Computed values

When ordered Mg0.75Cd0.25S0.25Se0.25Te0.5 (Cm) is calculated with DFT-PBEsol, the εs is 8.5.

When ordered Sc0.4In0.4Al0.2N (R3m) is calculated with DFT (r2SCAN), the εs is 36.8.

When CaWO4 (P2/c) is calculated with r²SCAN+D3(BJ)-ATM, the εs is 13.1. When CaWO4 (I41/a) is measured, the static permittivity is 10 (ceramic, microwave frequency, sintered 1150 C).

We ran DFT (r2SCAN) on Li5PS (P4/mmm) (+1.6% [001] uniaxial strain) and found that its εs is 14.9.

We ran DFT-PBEsol on MgSr2Te3 (P-3m1) and found that its εs is 14.4.

We ran DFT-PBEsol on silica (SiO2) (P21/c) and found that its εs is 4.1. Experiment gives SiO2 (amorphous, fused quartz) a static permittivity of 3.78 (at 1 kHz).

When ordered AlP0.4As0.6 (I-4m2) ((110)-plane biaxial strain: +2%, cell clamped out of plane) is calculated with DFT (r2SCAN), the εs is 10.2.

When F2INa3 (P-3m1) is calculated with DFT-PBEsol (remark: doubtful), the εs is 10.2.

We ran DFT (r2SCAN) on Be3S5SeZn3 (P3m1) ((0001)-plane biaxial strain: +2%, cell clamped out of plane) and found that its εs is 8.6.

When lanthanum yttrium oxide (LaYO3) (P-6m2) is calculated with r²SCAN+D3(BJ), the εs is 13.5. As measured, LaYO3 (Pnma) has a static permittivity of 29 (film, La2O3 and Y2O3 combined 1:1).

When calcium metavanadate (CaV2O6) (C2/m) is calculated with DFT (r2SCAN), the εs is 11.2. When it is measured, the static permittivity is 10.2 (monoclinic, ceramic, microwave frequency, 95.5% dense).

We ran DFT-PBEsol on Ca6GeO8 (Fm-3m) and found that its εs is 12.6.